Simulation summary

gas-phase dissociative electron attachment e⁻ + Zr(OMe)3(SMe) → Zr(OMe)2(SMe) + OCH3⁻; r2SCAN-D4//ωB97X-D3(BJ) (remark: not checked against measurements); 0 K thermochemical limit for the reaction: 3.30 eV
wurtzite GaN in P63mc, In on Ga's site, charge 0, atom: Ga with 4 N at 1.94 to 1.97 Å, 5.2 Å from the defect; HSE06 ΔSCF on r2SCAN geometries (remark: such values missed their lab check, which had only other elements); Ga 2p XPS chemical shift relative to the defect-free host: 0.05 eV
O vacancy holding two H in amorphous In-Ga-Zn oxide (In:Ga:Zn = 2:1:1), mean across sites; r2SCAN + transition-state theory (remark: a learned potential made the glass; not checked against measurements); log10(rate/s⁻¹) at T = 100 °C, metal-bound H hopping to another metal by the lowest-barrier path, charge 0: 6.1; log10(rate/s⁻¹) at T = 250 °C, metal-bound H hopping to another metal by the lowest-barrier path, charge 0: 8.1; log10(rate/s⁻¹) at T = 400 °C, metal-bound H hopping to another metal by the lowest-barrier path, charge 0: 9.2
amorphous In-Ga-Zn oxide (In:Ga:Zn = 3:1:1), O atom (bonded to 2 In and 2 Zn at 1.99 to 2.17 Å), defect-free, quenched sample 3; r2SCAN meta-GGA (remark: such values missed their lab check; a learned potential made the glass); electric quadrupole coupling constant C_Q of the O-17 nucleus: 3.10 MHz; electric-field-gradient (EFG) asymmetry η: 0.66
otherwise bare Si(001)-2×1 with a single-atomic-layer Ge termination, reaction SnH2* → Sn* + H2(g) (elimination from an adsorbed fragment; the group's H leaves with one of its own H atoms) bridging neighbouring atoms of two dimers in one row (Ge and Ge), 2.36 nm² simulation cell; rev-vdW-DF2//r2SCAN+rVV10 (remark: not checked against measurements; the initial surface has a lower form; the surface rearranged as it relaxed); reaction energy including product desorption: -0.43 eV; reaction energy to the adsorbed products, before desorption: -0.51 eV
amorphous InGaZnO_x (In/Ga/Zn molar ratio 1/1/2), Zn atom (bonded to 4 O; 3.79 Å from the defect) at an O vacancy holding one H (charge +1; as H on metal; the missing O was bonded to 1 In, 1 Ga and 2 Zn; nearest metals Zn at 1.9 Å, Ga at 1.9 Å, In at 2.2 Å, Zn at 2.4 Å and In at 3.4 Å); HSE06 on r2SCAN geometries (remark: such values missed their lab check; a learned potential made the glass); ⁶⁷Zn quadrupole coupling constant (C_Q): 36.0 MHz
slab model of the monoclinic HfO2 (001) surface (P21/c, free-standing, 6 cation layers), 2×1 cell, bare, doped with 2 N for O and 1 O vacancy per 53 Å² cell, dopants in the outermost cation layer; one-shot HSE06 on r2SCAN+rVV10 orbitals and geometries (remark: the same calculation in r2SCAN+rVV10 missed its lab check); segregation energy relative to the middle of the film (negative if favorable): -0.641 eV per N
S_Rh in RhAl(110) (Al/Rh-terminated, site depth 4.3 Å); rev-vdW-DF2; height h of S above the top atoms of the bare surface: -3.76 Å; deviation of the sulfur atom from the regular lattice position: 0.66 Å; shortest S–Al distance: 2.31 Å; shortest S–Rh distance: 2.57 Å; partial charge on S from Bader analysis: -1.24 e; max. host atom displacement: 0.36 Å
gas-phase dissociation TiCp(OMe) → Ti(OMe) + Cp; B2GP-PLYP-D3(BJ)//ωB97X-D3(BJ) (remark: not checked against measurements; a ground state's spin is unsure); bond dissociation energy at 0 K: 4.74 eV
fluorinated monoclinic HfO2(-111), with 18.3 F per nm², reaction Hf* + 4 F* + 4 Hacac(g) → Hf vacancy + Hf(acac)4(g) + 4 HF(g) at a top Hf atom (originally bonded to already come out onto the surface, 6.3 Å from its site, and has 6 F), in a rebuilt form of the surface, 1.31 nm² cell; RPBE//r2SCAN+rVV10 (remark: r2SCAN+rVV10 missed its lab check on which materials etch; the surface has many rebuilt forms, and lower ones may exist; the surface is metastable, as it has a lower form); energy change of the overall reaction per etched atom: 2.93 eV
bare Si(100) slab with p(2×2) dimer buckling, surface Si atom (bonded to 3 Si, and to C of the adsorbate; 0.3 Å below the adsorbate-free surface's top heavy atom) beside reacted AlHMe2 (split into CH4Al (on Si) and CH3 (on Si)), areal coverage of 0.85 per square nanometer; r2SCAN ΔSCF on r2SCAN+rVV10 geometries (remark: its lab check passed, but had no case like this; other products may be lower); binding energy E_b of the silicon 2p3/2 level with respect to the vacuum level of the surface without adsorbates (calibrated to one measured line): 104.16 eV; ΔBE(Si 2p3/2) vs. the substrate peak: -0.08 eV; initial-state term of ΔE_B(Si 2p3/2) relative to the substrate line: -0.28 eV; final-state component of the Si 2p3/2 CLS (referenced to the substrate line): 0.20 eV
SiO2 on Si0.75Ge0.25(001) pseudomorphic to Si, Si atom (bonded to 1 O at 1.66 Å and 3 Si at 2.36 to 2.42 Å; 4.9 Å from the defect's centre; 0.7 Å into the Si0.75Ge0.25 from the interface) at interstitial H (charge +1; 1.0 Å into the amorphous SiO2 from the interface) in a stack; r2SCAN ΔSCF on HSE06 geometries (remark: atoms' shifts narrowly missed their lab check; one small model of the interface; the alloy is an ordered stand-in; the frozen core made Si's shifts 12% too large in test molecules); ΔE_B(Si 2p) relative to the same atom in the defect-free system: 0.31 eV
InAs, Pt at the In position; HSE06 hybrid DFT (remark: spin-orbit coupling matters here, and is left out; less sure for a partly filled d or f shell; this method missed its lab check); (+1/0) charge transition level above the VBM: 0.25 eV; (+1/0) charge transition level below the CBM: 0.17 eV
Al7BN8 in Cm, Hf at the B position, atomically ordered alloy; DD-RSH-CAM (remark: spin-orbit coupling matters here, and is left out; less sure for a partly filled d or f shell; a charge may not be stable; a lower state may be missing; the carriers may be the host's own; this method missed its lab check); (−1/−3) charge transition level above the VBM: 5.91 eV; (−1/−3) charge transition level below the CBM: 0.00 eV
pyrite-type AuSb2, geometry optimized at the r²SCAN level; r2SCAN + Boltzmann transport with a constant relaxation time (remark: this method missed its lab check on Hall coefficients for a constant mean free path); ordinary R_H (295 K, B → 0): -2.72 ×10⁻¹⁰ m³/C
gas-phase dissociative ionization e⁻ + AlMe2(NHtBu) → AlMe2⁺ + NHtBu + 2 e⁻; PBE0-D3(BJ)//ωB97X-D3(BJ) (remark: not checked against measurements); 0 K thermochemical limit for the reaction: 10.35 eV
dissociation of adsorbed ZnCl2 into adsorbed ZnCl and Cl on Ni(111); rev-vdW-DF2; transition-state Zn–Cl bond length for the bond being broken: 2.49 Å; imaginary frequency of the transition state (magnitude, rigid slab): 43 cm^-1; Bader charge on the adsorbate in the transition state (net): -0.40 e; zero-point energy contribution to the forward activation barrier: -0.01 eV
W(110) (clean surface), reaction MoOCl4 → MoOCl3* + Cl* at a full inhibitor layer of (dimethylamino)trimethylsilane (bound by SiMe3(NMe2) → SiC5H14N* + ½ H2; 2.0 per nm²), 1.48 nm² surface unit cell, gas-phase pressure of 10 Pa; transition-state theory on r2SCAN+rVV10 (remark: not checked against measurements; the inhibitors move aside, over an unknown barrier; with estimated vibrations); Arrhenius activation energy at 400 °C, relative to the adsorbed state: 0.61 eV; log₁₀ of the Arrhenius prefactor for the surface reaction starting from the adsorbed state, in s⁻¹, at 400 °C: 13.2; log10(k/s⁻¹) from the adsorbed state at 400 °C: 8.6; log10 of the site-normalised forward rate (s⁻¹) at 400 °C, reverse step neglected: 4.1
pair of neutral Sc and Ba atoms in vacuum, lowest state found, impact parameter b = 0, vs. E_cm; scalar-relativistic LDA (remark: not checked against measurements); minimum approach distance at an energy of 1000 eV: 0.610 Å; minimum approach distance at an energy of 3000 eV: 0.4269 Å
reaction Ru(CO)4(g) + 2 [Al(CH3)2Cl]2(g) → RuAl2(s) + 2 Al(CH3)Cl2(g) + 4 CO(g) + 6 CH3(g); rev-vdW-DF2 (remark: this method missed its lab check, putting depositions too far uphill); electronic energy of reaction: 13.60 eV; reaction free energy at 200 °C with each gas at 1 bar: 6.67 eV; reaction free energy at 300 °C with each gas at 1 bar: 5.40 eV; reaction free energy at 400 °C with each gas at 1 bar: 4.15 eV
TaN in Fm-3m, hydrogen atoms randomly occupying nitrogen lattice sites, defect-to-lattice-site ratio 12.0:100, corresponding to 24% of the nitrogen positions; DFT (PBEsol) (remark: the perfect host distorts too); calculated density: 15.5 g/cm3; volume change relative to the perfect crystal with the same number of lattice sites (uncertainty at least 0.5 percentage points): -2.0 %
hydroxylated m-ZrO2(-111) with 4.5 bridging OH/nm², MoO2Cl2 adsorbed on a full inhibitor layer of butanethiol (bound by BuSH + OH* → C4H9S* + H2O; 3.0 per nm²), 1.33 nm² surface unit cell, gas-phase pressure of 10 Pa; transition-state theory on HSE06-D3(BJ)//r2SCAN+rVV10 (remark: not checked against measurements; with estimated vibrations); log₁₀ of the equilibrium fractional surface coverage of the undissociated molecule at 400 °C, reactions excluded: 0.0
pair of neutral Ni and Au atoms in vacuum, pair energy minus the sum of the isolated-atom energies, lowest state found; scalar-relativistic CCSD(T) (remark: not checked against measurements); interatomic potential at 1.5 Å: 15.89 eV; interatomic potential at 1.6 Å: 9.161 eV; interatomic potential at 1.8 Å: 1.926 eV; interatomic potential at 2 Å: -0.974 eV; interatomic potential at 2.2 Å: -1.955 eV
amorphous InGaZnO_x (In/Ga/Zn molar ratio 1/2/1), Ga atom (bonded to 4 O; to 5 O without the defect; 3.72 Å from the defect) at interstitial H (charge +1; as a hydroxyl; nearest metals Zn at 2.5 Å, Zn at 2.5 Å, Zn at 2.5 Å, Ga at 3.2 Å and Ga at 3.2 Å); r2SCAN meta-GGA (remark: such values missed their lab check; a learned potential made the glass); ⁷¹Ga QCC (C_Q): 25.6 MHz; electric-field-gradient (EFG) asymmetry η: 0.57